Calculations on Hf3ZrN4 (Cmmm) (+1.5% uniaxial strain along [001]) with WC yield a density of states within about 0.2 eV of the Fermi energy of 0.311 states/eV per atom.
Calculations on GaAlS3 (#148) with SevenNet-l3i5 (machine-learned potential) yield a minimum optical phonon frequency ω_min at the Γ point (imaginary modes negative) of 74.42 1/cm.